Simulation summary

## SrAuIn$_4$ (space group Cmcm)
DFT (r2SCAN) results
calculated band gap with spin-orbit coupling: 0.00 eV

## CaAgAuSi2 (space group I-4m2)
DFT (r2SCAN) results
calculated band gap with spin-orbit coupling: 0.00 eV

## VPt$_6$Zn (space group P4/mmm)
DFT (r2SCAN) results
calculated band gap with spin-orbit coupling: 0.00 eV

## Sb$_4$O$_6$I (space group C2/m)
hybrid DFT (HSE06) results
calculated band gap with spin-orbit coupling: 0.00 eV

## AlBi2Y6 (space group P-62m)
r2SCAN+rVV10 results
calculated band gap with spin-orbit coupling: 0.00 eV

## Fe$_2$Ir (space group C2/m)
DFT (r2SCAN) results
calculated band gap with spin-orbit coupling: 0.00 eV

## Y$_3$Pt$_2$Al$_3$ (space group Pnma)
DFT (r2SCAN) results
calculated band gap with spin-orbit coupling: 0.00 eV

## Ce8Re13B12 (space group R-3m)
DFT (r2SCAN) results
calculated band gap with spin-orbit coupling: 0.00 eV